Simulation summary

MgB2C2 (Pbcm) was studied in r2SCAN, where its mass density equals 2.46 g/cc, its formation energy with respect to competing phases equals 22 meV/atom and its cohesive energy equals 6.06 eV atom⁻¹.

CaTh(PO4)2 (I-4m2) was studied in r2SCAN, where its mass density equals 5.00 g/cc, its formation energy with respect to competing phases equals -56 meV/atom and its cohesive energy equals 6.35 eV atom⁻¹. In experiments on CaTh(PO4)2 (brabantite, monazite type, P21/c), the density is 5.27 g/cm³ (calculated from cell).

TaCu$_{3}$Sr$_{2}$O$_{6}$ (P6$_{3}$/mcm) was studied in r2SCAN, where its mass density equals 5.56 g/cc, its formation energy with respect to competing phases equals 51 meV/atom and its cohesive energy equals 5.55 eV atom⁻¹.

Within r2SCAN, La2Ni7Al3 (P2/m) is found to have a mass density of 7.00 g/cc, a formation energy with respect to competing phases of 39 meV/atom, a cohesive energy of 4.71 eV atom⁻¹ and a N(E$_{F}$) of 0.66 per eV per atom.

Ta$_{2}$SnSeS$_{4}$ (P2$_{1}$/c) was studied in r2SCAN+rVV10, where its mass density equals 6.61 g/cc, its formation energy with respect to competing phases equals 8 meV/atom, its cohesive energy equals 5.41 eV atom⁻¹ and its N(E$_{F}$) equals 0.38 per eV per atom.

Within r2SCAN, Sc3In2N2 (P-3m1) is found to have a mass density of 5.73 g/cc, a cohesive energy of 5.13 eV atom⁻¹ and a N(E$_{F}$) of 0.285 per eV per atom.

Ge$_{5}$O$_{12}$H$_{4}$ (P-1) was studied in r2SCAN+rVV10, where its mass density equals 5.35 g/cc, its formation energy with respect to competing phases equals 26 meV/atom and its cohesive energy equals 4.68 eV atom⁻¹.

Within r2SCAN, ScCa$_{2}$Si$_{2}$ (P4/mbm) is found to have a mass density of 2.52 g/cc, a formation energy with respect to competing phases of 131 meV/atom, a cohesive energy of 4.05 eV atom⁻¹ and a N(E$_{F}$) of 0.04 per eV per atom.